Calculated properties

## Nb2Sr7O12 (10-11) (R32)
r2SCAN results
surface energy per unit area: 1.03 J/m²

## MnLa2O4 (111) (P4_2/ncm)
r2SCAN+U results
surface energy per unit area: 0.94 J/m²

## Ta3TiSi2 (010) (F222)
r2SCAN results
surface energy per unit area: 2.56 J/m²

## V4Mo3Tc (Pmmm), (021) surface
r2SCAN results
surface energy per unit area: 2.88 J/m²

## InMgYS4 (001) (P4_122)
r2SCAN+rVV10 results
surface energy per unit area: 0.73 J/m²

## tetragonal SrTiO3 (I4/mcm), (103) surface
r2SCAN results
surface energy per unit area: 1.25 J/m²

## TiRb4O4 (010) (C2/c)
r2SCAN results
surface energy per unit area: 0.39 J/m²

## Al2GaBO6 (011) (Pnma)
r2SCAN results
surface energy per unit area: 1.77 J/m²